Simulation summary

Within SevenNet-l3i5 (machine-learned potential), intermetallic TiIrCoAl (F-43m, cubic) (16 GPa) is found to have a lowest optical phonon at the zone centre (negative if imaginary) of 144.7 cm⁻¹.